Calculated properties

When Lu2CaS4 (Fd-3m, #227) is calculated with MACE-MPA-0 (machine-learned potential), the formation energy per atom is -2.07 eV atom⁻¹.

When Hg3PbTe4 (Cm, #8) is calculated with PBEsol, the formation energy per atom is -0.12 eV atom⁻¹.